{"formula": "Tl3CsF4", "sg": "Pm", "case": "(201) surface plane", "xc": "r2SCAN+rVV10", "remark": "perhaps lowered by a distortion", "surface energy [J/m²]": 0.32}
{"formula": "BiNi2Th2", "sg": "P4/mbm", "case": "(201) surface plane, spin-restricted", "xc": "r²SCAN", "work function [eV]": 3.32}
{"formula": "L10 PtNi", "case": "(100) surface plane", "xc": "r²SCAN", "surface energy [J/m²]": 2.22}
{"formula": "Pt2Ni3", "sg": "P4mm", "xc": "r²SCAN", "largest atomic moment [μB]": 0.96, "magnetisation [T]": 0.59, "size of the spin polarisation at Fermi level [%]": 71, "lead of parallel spins over the best other order [meV per magnetic atom]": 4}
{"formula": "Cs2AuIn6", "sg": "I4/mmm", "xc": "r2SCAN+rVV10", "calculated band gap [eV]": 0.00}
{"formula": "Mg2TlSn2As5", "sg": "C222", "case": "(100) surface", "xc": "r2SCAN+rVV10", "surface energy [J/m²]": 0.56}
{"formula": "Be7HgTe8", "sg": "P-42m", "case": "As(Te)", "xc": "the study of a defect (r2SCAN, against HSE06's band edges)", "defect's formation energy in mid-gap, under the growth that favours it [eV]": 0.09}
{"formula": "Ru5WZr2B2", "sg": "P4/mbm", "case": "(100) surface plane", "xc": "r²SCAN", "surface energy [J/m²]": 3.03}